First-principles data

We ran r2SCAN+rVV10 on a (1 1 1)-oriented surface of CuCdBS3 [Cc] (remark: perhaps lowered by a distortion) and found that its surface energy is 0.58 J/m2. We ran r2SCAN+rVV10 on a (1 1 0)-oriented surface of Pd6TeO8 [Fm-3m] and found that its surface energy is 1.08 J/m2. We ran DFT (r2SCAN) on the (131) surface of GdMnNi2Cu2 [Cmmm] and found that its surface energy is 1.70 J/m2. We ran r2SCAN+rVV10 on the (20-1) surface of Na4Pd2TeSe2S [Cm] and found that its surface energy is 0.48 J/m2.